Calculated properties

Within HSE06, KSrVF6 (space group P-31c, No. 163) is found to have a theoretical lowest direct bandgap of 3.76 eV.

C14H12CoN4 (space group C2/c, No. 15) was studied in HSE06, where its theoretical lowest direct bandgap equals 3.77 eV.

Na2LiCrF6 (space group P2_1/c, No. 14) was studied in HSE06, where its theoretical lowest direct bandgap equals 5.95 eV.

Within r²SCAN, DyP5 (space group P2_1/m, No. 11) (remark: 4f levels left out) is found to have a theoretical lowest direct bandgap of 0.98 eV.

Within HSE06, LiAuThTe3 (space group Cmcm) is found to have a theoretical lowest direct bandgap of 0.98 eV, a theoretical band gap in the presence of spin-orbit coupling of 0.87 eV and a theoretical smallest same-k valence-to-conduction gap with SOC of 0.87 eV.

Within HSE06, TlPbPO4 (space group P21/m) is found to have a theoretical lowest direct bandgap of 4.53 eV, a theoretical band gap in the presence of spin-orbit coupling of 4.08 eV and a theoretical smallest same-k valence-to-conduction gap with SOC of 4.36 eV.

Ca3SbP (space group Pmmn) was studied in r2SCAN+rVV10, where its theoretical lowest direct bandgap equals 1.03 eV and its theoretical band gap in the presence of spin-orbit coupling equals 0.97 eV.

Rb2SnW3O12 (space group C2, No. 5) was studied in HSE06, where its theoretical lowest direct bandgap equals 4.46 eV, its theoretical band gap in the presence of spin-orbit coupling equals 4.37 eV and its theoretical smallest same-k valence-to-conduction gap with SOC equals 4.39 eV.

Within HSE06, KPb (space group I4_1/acd, No. 142) is found to have a theoretical lowest direct bandgap of 0.99 eV, a theoretical band gap in the presence of spin-orbit coupling of 0.76 eV and a theoretical smallest same-k valence-to-conduction gap with SOC of 0.89 eV.

Tl2MgF8 (space group C2/m) was studied in HSE06, where its theoretical lowest direct bandgap equals 4.30 eV, its theoretical band gap in the presence of spin-orbit coupling equals 4.32 eV and its theoretical smallest same-k valence-to-conduction gap with SOC equals 4.32 eV.

Within HSE06, K3At2Cl (space group P-3m1) is found to have a theoretical lowest direct bandgap of 3.98 eV, a theoretical band gap in the presence of spin-orbit coupling of 3.05 eV and a theoretical smallest same-k valence-to-conduction gap with SOC of 3.05 eV.

Rb2CrCl5 (space group P4/mmm) was studied in HSE06, where its theoretical lowest direct bandgap equals 3.00 eV.